DFT results

Compound & Space group & Functional & Remark & Enthalpy of mixing ΔH_mix from the I41/a end members CaWO4 and CaSeO4 [meV/atom] \\
\hline
WCa2SeO8 & I-4 & DFT-HSE06 & doubtful: it includes the strain energy of another functional's geometry & -0.960 \\